With r2SCAN, we obtain for K$_3$ScNb$_2$O$_8$ (P$\bar{3}$m1) a formation energy of -2.82 eV per atom. With r2SCAN+U, we obtain for RbPb$_2$NpI$_8$ (P2/m) a formation energy of -1.11 eV per atom.